Computed values

compound, space group, functional, remark, result
monoclinic HPbSI, C2/m, DFT (LDA), -, volume 24 Å³ per atom
tetragonal SrCa4Mg, P4/mmm, SevenNet-0 (machine-learned potential), -, bulk modulus 16 GPa
orthorhombic MoV5, Cmmm, vdW-DF3-opt2, -, computed band gap 0.0 eV
trigonal ordered Ga0.75Al0.25As, P3m1, DFT-HSE06, doubtful: it includes the strain energy of another functional's geometry, formation energy -0.5 eV per atom